Calculated properties

orthorhombic La5Ru2Ga (Fmmm), Pb substitutional on Ga (PbGa), 1-in-4 replacement / DFT (PBEsol) / electronic DOS in a window of about ±0.4 eV centered on the Fermi energy 0.900 states/eV per atom
orthorhombic HfPt2Cu(001) surface (Pmmn), 9.6-Å-thick slab / DFT (PBEsol) / electronic DOS in a window of about ±0.2 eV centered on the Fermi energy 0.352 states/eV per atom
tetragonal ordered W0.5Mo0.5(100) surface (P4/nmm), 8.9-Å-thick slab / r2SCAN meta-GGA (remark: doubtful) / electronic DOS in a window of about ±0.2 eV centered on the Fermi energy 0.786 states/eV per atom
orthorhombic SrCu2Al3 (Cmcm), Sn substitutional on Al (SnAl) (7-fold site), 1-in-12 replacement / PBEsol+D3 (remark: doubtful: it includes the strain energy of another functional's geometry) / energy of substitution 0.04 eV
tetragonal LaPd4Se2 (P42/mnm), S substitutional on Se (SSe), 1-in-8 replacement / TM / electronic DOS in a window of about ±0.4 eV centered on the Fermi energy 0.494 states/eV per atom
TiIrGa5 (P4/mmm), Li substituting for Ga (11-fold site), 1 in 20 / PBEsol+DMFT / largest long-lived d-shell local moment in the paramagnetic state 0.120 μ_B / maximum short-time (τ = 0) d-shell moment 1.655 μ_B
orthorhombic Al6PAs5 (C222), Ga substitutional on Al (GaAl) (next to 3 As and 1 P), 1-in-12 replacement / HSE06 hybrid DFT / computed largest spacing between adjacent energy levels near the Fermi level 2.029 eV / computed gap between the highest occupied and lowest unoccupied levels 2.029 eV
Sr2ScRuO6 (R-3), N substituting for O, 1 in 18 / r2SCAN meta-GGA (remark: not the ground state) / largest on-site spin moment 1.742 μ_B
PrCoGe (P4/nmm), (100) surface, 4.1 Å film / BEEF-vdW / magnetic moment 0.69 μB per atom
tetragonal Ti2Ge(101) surface (I4/mcm), 15.6-Å-thick slab / HSE06 hybrid DFT (remark: doubtful: it includes the strain energy of another functional's geometry) / surface energy 2.01 J/m^2
Yb4As3 (I-43d) / SCAN / electronic DOS in a window of about ±0.4 eV centered on the Fermi energy 0.609 states/eV per atom
trigonal In7GaSe6S2 (P3m1), neutral interstitial S (S_{i}), 48-atom simulation cell, with respect to the elemental phases / r2SCAN+D3(BJ) / formation enthalpy 0.87 eV
monoclinic ScHf3Al8 (Cm), Cd substitutional on Al (CdAl) (site 2 of 4), 1-in-24 replacement / TASK / electronic DOS in a window of about ±0.4 eV centered on the Fermi energy 0.308 states/eV per atom
Ra2TeH2 (I4/mmm), (101) surface, 8.5 Å film / HSEsol (remark: doubtful: it includes the strain energy of another functional's geometry) / surface energy 0.46 J/m^2
orthorhombic LaGe(100) surface (Cmcm), 9.1-Å-thick slab / HSE06 hybrid DFT / electronic DOS in a window of about ±0.2 eV centered on the Fermi energy 0.637 states/eV per atom
Co3PtNi2 (P3m1), (11-20) surface, 7.7 Å film / DFT (PBEsol) / surface energy 2.42 J/m^2
triclinic SrAu10Zn2 (P-1), neutral interstitial Zn (Zn_{i}), 26-atom simulation cell, with respect to the elemental phases / DFT-LDA (remark: doubtful: it includes the strain energy of another functional's geometry) / formation enthalpy 0.21 eV
Ba3Sr3As4P2 (P-62m) / HSE06 hybrid DFT / computed largest spacing between adjacent energy levels near the Fermi level 0.956 eV / computed gap between the highest occupied and lowest unoccupied levels 0.956 eV
monoclinic Cu2Sn2As3Sb (C2) / r2SCAN meta-GGA / average volume per atom 25.1 Å3/atom
orthorhombic SrZnGa(010) surface (Imm2), 11.3-Å-thick slab / HISS (remark: doubtful) / electronic DOS in a window of about ±0.2 eV centered on the Fermi energy 0.318 states/eV per atom
Ti5Si3 (P63/mcm), Rh substituting for Ti (8-fold site), 1 in 20 / r2SCAN meta-GGA / energy of substitution 0.08 eV
InGaTe2 (P3m1), sheet, 1 layer / rev-vdW-DF2 / computed Eg 1.23 eV
CaZn2AlSn (F222) / r2SCAN meta-GGA / compression modulus 63 GPa
monoclinic Ti2VNb2Cr2 (C2/m) / mBEEF (remark: doubtful: it includes the strain energy of another functional's geometry) / formation energy referenced to the C2/m phases of Ti3Nb2Cr2 and V3Nb2Cr2 28.44 meV per atom
monoclinic ordered Sn0.6Ge0.3Si0.1 (Cm), neutral Sn-site vacancy (VSn) (site 3 of 6), calculated in a cell of 30 atoms / SCAN+rVV10 / electronic DOS in a window of about ±0.4 eV centered on the Fermi energy 0.263 states/eV per atom
monoclinic Zn3Sb2O6 (P21/c) / r2SCAN meta-GGA / conduction-band effective mass 2.26 m₀
PtAgBi2 (P-3m1), (10-10) surface, 3.8 Å film / r2SCAN+SOC / electronic DOS in a window of about ±0.2 eV centered on the Fermi energy 0.208 states/eV per atom
rhombohedral RuNi2Cu2 (R-3m) / r2SCAN meta-GGA (remark: doubtful: it includes the strain energy of another functional's geometry) / enthalpy of formation 0.11 eV atom⁻¹
orthorhombic Li2SrAsH (Cmcm) / vdW-DF-cx / hole conductivity effective mass (directional harmonic mean) 0.372 m₀
tetragonal U2Ir2Sn(100) surface (P4/mbm), 7.6-Å-thick slab / rVV10 / surface energy 1.82 J/m^2
A-type La2O3 / DD-r2SCANH / computed largest spacing between adjacent energy levels near the Fermi level 6.117 eV / computed gap between the highest occupied and lowest unoccupied levels 6.117 eV; vs measured: band gap = 5.5 eV
tetragonal CaNi2Ga2 (I4/mmm), neutral Ca-site vacancy (VCa), calculated in a cell of 25 atoms / BEEF-vdW / electronic DOS in a window of about ±0.4 eV centered on the Fermi energy 0.598 states/eV per atom